{"compound": "TaYO4", "space_group": "I-4m2", "method": "SCAN", "harmonic average of the effective mass of holes over crystal directions [m_0]": 2.834}
{"compound": "BaCa2I5Br", "space_group": "Cm", "method": "PBEsol", "remark": "doubtful", "harmonic average of the effective mass of holes over crystal directions [m_0]": 1.362}
{"compound": "Cd4Hg2S4TeSe", "space_group": "P1", "method": "TPSS", "harmonic average of the effective mass of holes over crystal directions [m_0]": 0.143}
{"compound": "NbCsBr6", "space_group": "R-3m", "method": "SCAN+rVV10", "remark": "doubtful", "harmonic average of the effective mass of holes over crystal directions [m_0]": 2.505}
{"compound": "CaSrB4C4", "space_group": "I422", "method": "r²SCAN", "harmonic average of the effective mass of holes over crystal directions [m_0]": 0.513, "frequency of the highest optical mode at Γ in the computed cell [cm-1]": 1271, "mixing enthalpy with respect to I4/mcm CaB2C2 and I4/mcm SrB2C2 [meV/atom]": 12.54}
{"compound": "PtBa2H4", "space_group": "I4/mmm", "method": "LAK", "remark": "doubtful", "harmonic average of the effective mass of holes over crystal directions [m_0]": 1.192}
{"compound": "CaBa3S4", "space_group": "P4/mmm", "method": "PBEsol", "remark": "doubtful", "harmonic average of the effective mass of holes over crystal directions [m_0]": 0.554}
{"compound": "YCuOTe", "space_group": "P4/nmm", "method": "vdW-DF2", "harmonic average of the effective mass of holes over crystal directions [m_0]": 0.518}
{"compound": "SrCaSeTe", "space_group": "R3m", "method": "PBEsol", "harmonic average of the effective mass of holes over crystal directions [m_0]": 0.361}
{"compound": "HfSnSi2O8", "space_group": "Cmm2", "method": "LDA", "harmonic average of the effective mass of holes over crystal directions [m_0]": 1.763}
{"compound": "ScLaGeO5", "space_group": "C2/c", "method": "PBEsol", "harmonic average of the effective mass of holes over crystal directions [m_0]": 1.068}
{"compound": "TlIrHfMg", "space_group": "F-43m", "method": "TM", "harmonic average of the effective mass of holes over crystal directions [m_0]": 0.490}
{"compound": "AlScN2", "space_group": "R3m", "method": "PBEsol", "remark": "doubtful", "harmonic average of the effective mass of holes over crystal directions [m_0]": 3.173}
{"compound": "In2Ba2O5", "space_group": "C2/m", "method": "EV93", "remark": "doubtful", "harmonic average of the effective mass of holes over crystal directions [m_0]": 1.541}
{"compound": "ScGeIO6", "space_group": "P312", "method": "PBEsol", "harmonic average of the effective mass of holes over crystal directions [m_0]": 0.548}
{"compound": "ThBaRb2Te4", "space_group": "P2/m", "method": "PBEsol", "harmonic average of the effective mass of holes over crystal directions [m_0]": 0.536, "Hill-averaged shear modulus GH [GPa]": 13.17, "E_VRH [GPa]": 33.38, "VRH Poisson's ratio": 0.267, "longitudinal wave velocity of the polycrystalline aggregate [km s⁻¹]": 2.804}
{"compound": "HfAuGa", "space_group": "F-43m", "method": "LDA (VWN)", "harmonic average of the effective mass of holes over crystal directions [m_0]": 0.764}
{"compound": "InAlBP3", "space_group": "P3m1", "method": "MS0", "harmonic average of the effective mass of holes over crystal directions [m_0]": 0.312}
{"compound": "Ca4PTe2Cl", "space_group": "I4/mmm", "method": "BLYP", "remark": "doubtful", "harmonic average of the effective mass of holes over crystal directions [m_0]": 0.848}
{"compound": "WMgO4", "space_group": "Cmcm", "method": "TASK", "harmonic average of the effective mass of holes over crystal directions [m_0]": 1.453}
{"compound": "YZnSbS", "space_group": "R-3m", "method": "HLE17", "harmonic average of the effective mass of holes over crystal directions [m_0]": 0.352}
{"compound": "ScTaO4", "space_group": "I41/a", "method": "PBEsol", "harmonic average of the effective mass of holes over crystal directions [m_0]": 1.615}
{"compound": "As4Se3SBr4", "space_group": "Cm", "method": "r2SCAN+D3(BJ)", "harmonic average of the effective mass of holes over crystal directions [m_0]": 1.120, "frequency of the highest optical mode at Γ in the computed cell [cm-1]": 319.3, "mixing enthalpy with respect to P21/m AsSeBr and P21/m AsSBr [meV/atom]": 1.364}
{"compound": "BaSiF6", "space_group": "R-3", "method": "r2SCAN+D3(BJ)-ATM", "remark": "doubtful", "harmonic average of the effective mass of holes over crystal directions [m_0]": 2.967}
{"compound": "Li5PTe", "space_group": "P4/mmm", "method": "PBEsol", "harmonic average of the effective mass of holes over crystal directions [m_0]": 0.465, "Hill-averaged shear modulus GH [GPa]": 29.65, "E_VRH [GPa]": 69.43, "C11 [GPa]": 88.06, "C12 [GPa]": -6.32}
{"compound": "Ta4Sr2Ca5BaO18", "space_group": "P-6", "method": "PBEsol", "remark": "doubtful", "harmonic average of the effective mass of holes over crystal directions [m_0]": 3.484}
{"compound": "In2MgSeS3", "space_group": "P1", "method": "LDA", "harmonic average of the effective mass of holes over crystal directions [m_0]": 0.391, "mixing enthalpy with respect to I-4 MgIn2Se4 and I-4 MgIn2S4 [meV/atom]": 1.816}
{"compound": "Ba2Sr2O3", "space_group": "Cmm2", "method": "PBEsol", "remark": "doubtful: the gap is so narrow that the bands may be inverted", "harmonic average of the effective mass of holes over crystal directions [m_0]": 0.773}
{"compound": "NaLaTi2O6", "space_group": "R3", "method": "vdW-DF-C09", "harmonic average of the effective mass of holes over crystal directions [m_0]": 2.541}
{"compound": "PbBa2F6", "space_group": "Immm", "method": "PBEsol", "harmonic average of the effective mass of holes over crystal directions [m_0]": 2.998, "Hill-averaged shear modulus GH [GPa]": 24.68, "E_VRH [GPa]": 65.85, "VRH Poisson's ratio": 0.334, "longitudinal wave velocity of the polycrystalline aggregate [km s⁻¹]": 4.086}
{"compound": "MgZn4Se5", "space_group": "R3m", "method": "r²SCAN", "harmonic average of the effective mass of holes over crystal directions [m_0]": 0.347}
{"compound": "Al4TeSeS2Br4", "space_group": "P1", "method": "LDA", "harmonic average of the effective mass of holes over crystal directions [m_0]": 1.225}